{"compound": "4H-SiC", "system": "Mn on the C site, 4H phase, quasicubic C site, +2 charge state, spin moment 3 μB, Mn displaced into an interstitial–vacancy-like configuration, without scattering by free carriers, direction-averaged", "method": "PBEsol (partly with r2SCAN force constants) + T-matrix and Boltzmann transport", "remark": "the same calculation in r2SCAN missed its lab check on dopants that give free carriers; the defect's scattering is probably a little low; leaves out scattering by the defect's spin or reorientation; from a small supercell, whose images affect the defect strongly", "concentration of defects at which the phonon thermal conductivity at 300 K falls by 10% [per cm³]": 1.7e+18, "concentration of defects at which the phonon thermal conductivity at 300 K falls by 50% [per cm³]": 2.7e+19}